Computed values

DFT (r2SCAN) predicts that H_i in a-In-Ga-Zn-O (In:Ga:Zn = 2:1:2) (q = -1, hydroxyl site: O coordinated by Ga (2.00 Å), In (2.22 Å), In (2.26 Å), next O 1.97 Å away from H) (remark: a learned potential made the glass; this method's wavenumbers just missed their lab check) has a harmonic O-H stretch wavenumber of 3422 cm-1, a O-H bond length of 0.983 Å and a Bader charge of H of 0.60 e.
PBEsol at r2SCAN's lattice gives F substituting for C (F_C) in 4H-SiC (4H polytype, charge -1, Cs symmetry, atom: the defect's F, with 1 Si as neighbours) a single-atom (Einstein) wavenumber (stiffest axis, with all other atoms held) of 541 cm-1.
B2GP-PLYP-D3(BJ)//ωB97X-D3(BJ) predicts that electron-impact ion-pair formation from gas-phase ScCl3(NH3) producing ScCl3⁻ and NH3⁺ (remark: not checked against measurements) has a thermochemical threshold energy at 0 K of 9.89 eV.
DFT (r2SCAN) predicts that an O atom (bonded to 1 In and 3 Zn; to 1 In and 2 Zn without the defect; 2.41 Å from the defect) at interstitial H (charge -1; as H on metal; nearest metals In at 1.8 Å, In at 2.0 Å, In at 2.9 Å, Zn at 3.0 Å and Zn at 3.0 Å) in amorphous multicomponent oxide with In, Ga and Zn cations in a mole ratio of 1:1:2 (remark: such values missed their lab check; a learned potential made the glass; usually not the lowest form at this charge; includes a lasting rearrangement of the glass; the sign means little, as η is near 1) has a quadrupole coupling C_Q of ¹⁷O of 3.04 MHz and a field-gradient asymmetry η of 0.93.
PBEsol on HSE06 geometries predicts that Mn on Ga's site in wurtzite GaN (P63mc) (charge 0, spin 2, about C3v symmetry, nucleus: N with 1 Mn at 1.91 Å and 3 Ga at 1.97 to 1.98 Å, 1.91 Å from the atom with the most spin) has an isotropic ¹⁴N hyperfine coupling a of -2.39 MHz, an axial ¹⁴N hyperfine coupling b (A∥ = a + 2b) of -1.18 MHz, a quadrupole coupling eQVzz/h of ¹⁴N of 0.64 MHz and a net spin on the atom (in its Voronoi cell) of -0.014 electrons.
hybrid DFT (HSE06) gives the Ru interstitial (Ru_i) in tetragonal PbTiO3 (remark: a lower state may be missing; this method missed its lab check on levels) a zero phonon line (hole capture at charge 0) of 1.74 eV, a relaxation energy (hole capture at charge 0) of 0.46 eV, a mean phonon energy (hole capture at charge 0) of 48 meV, a lower bound on the Huang Rhys factor (hole capture at charge 0) of 9.6, a classical barrier to nonradiative capture (hole capture at charge 0) of 0.90 eV and an emission peak if radiative (hole capture at charge 0) of 1.28 eV.
HSE06 on r2SCAN+rVV10 geometries gives the 180° polarization domain wall on (21-30) in wurtzite-structure BN (at -2% biaxial strain transverse to the polar axis, IDB* domain wall, kink-to-kink distance 2½ cells, step carried by the kinks already present) (remark: not checked against measurements; small changes of the gap are unreliable) a computed band gap (of a single domain, on the supercell's k-mesh) of 6.40 eV, a computed band gap (with the walls, on the supercell's k-mesh) of 6.45 eV, a valence band edge relative to a single domain's of -0.01 eV and a conduction band edge relative to a single domain's of 0.04 eV.
r2SCAN + T-matrix and Boltzmann transport predicts that the P interstitial (P_i) in zinc blende GeSi (F-43m, No. 216) (modeled as ordered, charge state q = +1, no phonon scattering by electrons or holes) (remark: this method missed its lab check on dopants that give free carriers; the real, disordered material conducts heat much less well; rough, as an atom is too loosely held to be harmonic) has a threshold defect concentration (lowering the lattice thermal conductivity at 300 K by 10%) of 4e+18 cm⁻³ and a threshold defect concentration (lowering the lattice thermal conductivity at 300 K by 50%) of 5.7e+19 cm⁻³.
r2SCAN+rVV10 gives N2H4 on the 2×1 Si(100) surface, each dimer half NH2- and half H-terminated, with the NH2 ends all on one side of the row (adsorbed as the whole molecule, 0.85 per square nanometre) a net Bader charge on the adsorbate of 0.02 e and a vacuum level shift on adsorption of -0.25 eV.
B2GP-PLYP-D3(BJ)//ωB97X-D3(BJ) gives dissociative attachment of a free electron to an isolated SiH molecule producing Si and H⁻ (remark: not checked against measurements) a thermochemical threshold energy at 0 K of 2.48 eV.
CCSD(T)//ωB97X-D3(BJ) gives the gas-phase dissociative ionization e⁻ + MgH(NMe2) → MgH + NMe2⁺ + 2 e⁻ (remark: not checked against measurements; a ground state's spin is unsure; the ion is taken intact, though it has a lower isomer) a thermochemical threshold energy at 0 K of 11.96 eV.
ωB97M-V//ωB97X-D3(BJ) predicts that gaseous RhH(PF3)4 (name: hydridotetrakis(trifluorophosphine)rhodium) (remark: not checked against measurements) has a vertical ionization energy of 9.49 eV, an adiabatic ionization energy of 8.29 eV, an adiabatic electron affinity of 1.01 eV and an anion vertical detachment energy of 2.47 eV.
rev-vdW-DF2 predicts that CCHCHCCO* → CCHCHC* + CO* on Rh(211) (remark: this method missed its lab check) has an activation barrier from the adsorbed reactant of 0.51 eV.
ωB97M-V//ωB97X-D3(BJ) predicts that the gas-phase ion-pair formation e⁻ + ZnEt2(NCMe) → ZnEt(NCMe)⁺ + C2H5⁻ + e⁻ (NCMe: acetonitrile) (remark: not checked against measurements) has a thermochemical threshold energy at 0 K of 7.87 eV.
transition-state theory on HSE06-D3(BJ)//r2SCAN+rVV10 predicts that the etch step (*O)TiF3 + HF(g) → *OH + TiF4(g) (HF breaking the last Ti-O back bond; once the site has reacted with 2 HF; Ti in place of the reacting Si atom; the site also has a dative bond to *OH) on α-cristobalite SiO2(101) surface with 4.9 single silanols/nm² (A_cell = 1.63 nm²) (remark: r2SCAN+rVV10 missed its lab check on barriers; a higher saddle may lie on the way; the products lie above the transition state) has a log10 of the rate of crossing the barrier in s⁻¹ (from the gas at 1 Torr, per free site, 25 °C) of -6.7, a log10 of the rate of crossing the barrier in s⁻¹ (from the gas at 1 Torr, per free site, 250 °C) of -3.0, a log10 of the rate of crossing the barrier in s⁻¹ (from the gas at 1 Torr, per free site, 600 °C) of -1.1, a log10 of the rate constant of crossing the barrier in s⁻¹ (from the adsorbed state, 25 °C) of -4.6, a log10 of the rate constant of crossing the barrier in s⁻¹ (from the adsorbed state, 250 °C) of 2.4 and a log10 of the rate constant of crossing the barrier in s⁻¹ (from the adsorbed state, 600 °C) of 6.2.
one-shot HSE06 on r2SCAN+rVV10 orbitals and geometries predicts that a free-standing θ-Al2O3(100) slab (C2/m) with 6 cation layers (2×1 slab with HCl adsorbed on both sides, 2 per 33 Å² on each, indexed to a 11.8 × 2.9 × 5.6 Å cell) (remark: this method missed its lab check; some molecules are loosely bound and turn easily; sensitive to the arrangement of H; the k-mesh can miss a band edge) has an ionisation energy (from the bulk band edge, mean of both faces) of 9.85 eV.